| Crystal | Space group | System | Theory | Remark | Result |
|---|---|---|---|---|---|
| reaction acac* → CH3C(O)CC(CH3)O* + H* on Al/Ni-terminated NiAl(110) | - | acac: acetylacetonate | harmonic transition-state theory on rev-vdW-DF2 | this method missed its lab check on barriers | log10 of the forward rate constant in s⁻¹ (200 °C) 7.0; log10 of the forward rate constant in s⁻¹ (300 °C) 7.9; log10 of the forward rate constant in s⁻¹ (400 °C) 8.5; log10 of the backward rate constant in s⁻¹ (300 °C, per site at unit coverages) 7.3 |
| a free-standing (100) film of 8 cation layers cut from β (C2/m) Ga2O3 | - | indexed on a 12.2 × 3.0 × 5.8 Å cell, bare | r²SCAN+rVV10 | not checked against measurements | mean cation Bader charge in cation layer 1 (counted from the surface, mean of both faces) 1.92 e; mean cation Bader charge in cation layer 2 (counted from the surface, mean of both faces) 1.96 e; mean cation Bader charge in cation layer 3 (counted from the surface, mean of both faces) 1.95 e; mean cation Bader charge in cation layer 4 (counted from the surface, mean of both faces) 1.96 e |
| aluminum nitride AlN | P63mc, No. 186 | struck Al lattice atom, WZ, PKA coordinated by 4 N, 192 atoms, 0 K, recoil ≈3° off a bond axis and toward that neighbor, 3° to a PKA→bonded neighbor vector, 108° to c, impact parameter b = 0.1 Å for N 1.9 Å downrange | r²SCAN molecular dynamics | not checked against measurements | threshold displacement energy (for any lasting damage) 19.7 eV; threshold displacement energy (for a Frenkel pair, not necessarily of the struck atom) 19.7 eV |
| amorphous In-Ga-Zn oxide (In:Ga:Zn = 1:2:1) | - | O atom (bonded to 2 Ga and 1 Zn at 1.80 to 1.95 Å), defect-free, quenched sample 3 | LAK on r²SCAN geometries | such values missed their lab check; a learned potential made the glass | quadrupole coupling C_Q of ¹⁷O 4.83 MHz |
| an isolated pair of neutral Cl and Hf atoms | - | lowest electronic state found, spin-unrestricted | scalar-relativistic r²SCAN | - | expectation value of S² (1.3 Å apart) 0.76; expectation value of S² (1.4 Å apart) 0.76; expectation value of S² (1.5 Å apart) 0.76; expectation value of S² (1.6 Å apart) 0.77; expectation value of S² (1.8 Å apart) 0.79; expectation value of S² (2 Å apart) 0.83 |
| CCHC(CHC)CHC adsorbed on the Ni (111) facet | - | - | rev-vdW-DF2 | - | shortest bond from adsorbate C to surface Ni 1.83 Å; longest C-C bond length within the adsorbate 1.47 Å |
| Ni6 on S-deficient monolayer MoS2 (freestanding, one S vacancy per 16 top S sites) | - | most stable structure located, not reacted with the substrate | rev-vdW-DF2 | the same calculation in r2SCAN+rVV10 missed its lab check | energy per atom relative to the bulk metal 1.06 eV |
| bare monoclinic ZrO2(-111) | - | Cl atom (bonded to 2 Zr of the surface) of the adsorbed product of the step MoO2Cl2 → MoO2Cl* + Cl*, coverage 0.75 per nm² | PBEsol ΔSCF on r²SCAN+rVV10 geometries | its lab check passed, but had no case like this; the product may have lower forms | core-level Cl 2p3/2 binding energy (from the vacuum level of the adsorbate-free surface, calibrated to one measured line) 203.29 eV |
| C-type Dy2O3 | - | W in an interstitial position, μi = μi(pure element) for every species | HSE06 hybrid DFT | a lower state may be missing; a hybrid suits this metal reservoir poorly; the guest's 4f shell is frozen; not checked against measurements | formation energy with Fermi level at valence band top (charge +1) 2.65 eV; formation energy with Fermi level at valence band top (charge 0) 6.95 eV |
| amorphous InGaZnO4 cooled from the melt at 270 K/ps | - | metal with the most spin at an O vacancy (charge +1) | r2SCAN meta-GGA | not checked against measurements; a learned potential made the glass; this method's Ga and In couplings were 30 to 70% too small in two measured radicals; the isotropic part lacks core polarization; such forms are almost never the stable ones; most sites may ionize in a larger cell; some sites aren't minima in HSE06 | isotropic ¹¹⁵In hyperfine coupling (mean over 13 sites where that is In) 2930 MHz; isotropic ¹¹⁵In hyperfine coupling (lowest of 13 sites where that is In) 1457 MHz; isotropic ¹¹⁵In hyperfine coupling (highest of 13 sites where that is In) 5102 MHz; scatter (1σ) of the isotropic ¹¹⁵In hyperfine coupling (over 13 sites where that is In) 1240 MHz; isotropic ¹¹⁵In hyperfine coupling (mean over the 9 sites where it's bonded to 4 O) 2961 MHz; isotropic ¹¹⁵In hyperfine coupling (mean over the 3 sites where it's bonded to 5 O) 3116 MHz |
| oxygen vacancy in amorphous In–Ga–Zn–O (In:Ga:Zn = 1:4:1) | - | per-site values, averaged | HSE06 + transition-state theory with r²SCAN prefactors | a learned potential made the glass; not checked against measurements | log10 of the lowest-barrier hop's rate per second (charge +2, the vacancy moves, at 100 °C) 3.2; log10 of the lowest-barrier hop's rate per second (charge +2, the vacancy moves, at 250 °C) 6.1; log10 of the lowest-barrier hop's rate per second (charge +2, the vacancy moves, at 400 °C) 7.7 |
| CNH2* -> NH2* + C* at the Si-terminated tetragonal MoSi2 (112) surface | - | - | rev-vdW-DF2 | not checked against measurements; the surface itself rearranges | reaction energy (each species adsorbed separately) -0.27 eV |
| gaseous RuCl(CO)3 | - | name: tricarbonylchlororuthenium | binary-encounter-Bethe (BEB) theory on Hartree-Fock orbitals with an ωB97M-V threshold | not checked against measurements; Hartree-Fock's electronic state may differ from DFT's | total electron-impact ionization cross section at 70 eV 15.2 Å²; total electron-impact ionization cross section at 100 eV 15.3 Å²; total electron-impact ionization cross section at 200 eV 12.9 Å²; total electron-impact ionization cross section at 500 eV 7.91 Å²; total electron-impact ionization cross section at 1000 eV 4.89 Å² |
| gas-phase reaction InH2(nPr) → InH3 + propene | - | - | ωB97M-V//PBE0-D3(BJ) | not checked against measurements | reaction enthalpy at 298 K 89.1 kJ/mol; Gibbs energy of reaction at 298 K and 1 bar 48 kJ/mol; Gibbs energy of reaction at 500 K and 1 bar 20 kJ/mol; Gibbs energy of reaction at 700 K and 1 bar -9 kJ/mol |
| CaF2-type CoSi2 | - | single-crystalline, (001) top surface, I ∥ [110], specularity parameter p = 0 at all surfaces | r²SCAN + a Boltzmann size-effect model | not checked against measurements; its bulk resistivity comes from a calculation that missed its lab check | square-wire resistivity at 295 K (5 nm wide) 28.4 μΩ cm; square-wire resistivity at 295 K (10 nm wide) 18.2 μΩ cm; square-wire resistivity at 295 K (20 nm wide) 13.2 μΩ cm |
| the reaction NiCp2(g) + 2 SiH4(g) → NiSi2(s) + 1/2 CpH(g) + 15/4 C2H4(g) | - | - | ωB97M(2) with measured sublimation enthalpies and rev-vdW-DF2's formation energy of the solid | the same calculation in ωB97M-V missed its lab check | reaction enthalpy at 298 K -1.29 eV |